Simulation summary

Within r²SCAN, amorphous Si74Ge16Sr10 oxide (remark: a learned potential made the glass) is found to have a static dielectric constant of 5.340.
Within HSE, Os substituting for Si in a-O$_{45.45}$Si$_{36.36}$N$_{18.18}$ (average over sites) (remark: this method missed its lab check in oxides; a learned potential made the glass; HSE06 spreads holes too much in silica) is found to have a vertical level above valence band (charge 0 to -1) of 4.55 eV, a vertical level below conduction band (charge 0 to -1) of 0.90 eV, a vertical level above valence band (charge -1 to 0) of 1.64 eV, a vertical level below conduction band (charge -1 to 0) of 3.82 eV, a vertical level above valence band (charge -2 to -1) of 2.95 eV and a vertical level below conduction band (charge -2 to -1) of 2.50 eV.
a-Ge$_{7}$Sb$_{35}$Se$_{58}$ (at.%) was studied in r2SCAN+rVV10 (remark: a learned potential made the glass), where its mean Born charge (Ge) equals 2.45 e, its mean Born charge (Sb) equals 2.79 e and its mean Born charge (Se) equals -1.98 e.
Within r²SCAN, a-(Al$_{2}$O$_{3}$)$_{0.69}$(Y$_{2}$O$_{3}$)$_{0.31}$ (remark: a learned potential made the glass) is found to have a static dielectric constant of 12.708.